Calculated properties

r2SCAN on r2SCAN+rVV10 geometries run on hydroxylated (001) surface of monoclinic HfO₂ with 7.6 bridging OH groups per nm², intact adsorbed CO2, coverage 0.95 per nm² (remark: a bond of the surface opens) finished: ΔVL on adsorption with respect to the adsorbate-free substrate = 0.65 eV
r2SCAN on r2SCAN+rVV10 geometries run on β-Si3N4(10-10) with 4.5 NH2 and 4.5 NH per nm², reacted acetylacetone (enol) (split into C5H7O2 (with no bond to the surface) and H (on N)), coverage 0.76 per nm² (remark: other products may be lower) finished: ΔVL on adsorption with respect to the adsorbate-free substrate = -0.03 eV
r2SCAN on r2SCAN+rVV10 geometries run on bare anatase-phase TiO₂ (101) substrate, intact adsorbed trisilylamine, coverage 0.86 per nm² (remark: at best metastable, as a reacted form is lower) finished: ΔVL on adsorption with respect to the adsorbate-free substrate = -0.50 eV
r2SCAN on r2SCAN+rVV10 geometries run on (0001) face of hexagonal-phase La₂O₃ after hydroxylation, with OH at an areal density of 10.0 nm⁻², reacted Cl2 (split into 2 × Cl (on La)), coverage 0.83 per nm² (remark: one of several forms of this termination; the surface is metastable, as it has a lower form; other products may be lower) finished: ΔVL on adsorption with respect to the adsorbate-free substrate = 1.26 eV